Calculated properties

A15 Cr3Ge, -3% (001) biaxial strain by DFT-HSE06 => calculated E_gap 0.00 eV; vs observed: unstrained Cr3Ge (A15, Pm-3n): band gap 0 eV (a metal, no gap)
cubic InP (F-43m, #216) by DFT-PBEsol => calculated E_gap 0.57 eV; vs observed: band gap 1.29 eV (zincblende, 300 K)
As2 O8 Sr1 Zr1 (C2/m, #12), at a pressure of 12 GPa by revPBE0 => calculated E_gap 6.41 eV
Hf2 Te6 Ti1 (P-3m1, #164) by BEEF-vdW => calculated E_gap 0.00 eV
As2 Hg1 Na2 Rb2 (R-3m, #166), cell parameters taken from K2Na2HgAs2 by DFT-PBEsol => calculated E_gap 0.75 eV
Be1 Cu2 S3 Se1 Sn1 (P1, #1) by evGW@r2SCAN => calculated E_gap 1.50 eV
Cu3AsO2Se2 (C2) by DFT (LDA) => calculated E_gap 0.00 eV
Al1 O1 (Immm, #71), cell parameters taken from GaO by DFT-HSE06 => calculated E_gap 3.41 eV
F1 H4 N1 (P6_3mc, #186), at a pressure of 12 GPa by DFT-HSE06 => calculated E_gap 8.24 eV
alpha-SnSe, -1.6% axial strain in the [100] direction by DFT-HSE06 => calculated E_gap 1.04 eV; vs observed: unstrained SnSe (Pnma): band gap 0.9 eV (indirect)
Ga2 Mg1 N4 Si1 (I-42m, #121), at a pressure of 3 GPa by DFT-PBEsol => calculated E_gap 2.87 eV
N1 O2 (Im-3, #204), at a pressure of 1 GPa by HSE06+D3 => calculated E_gap 4.55 eV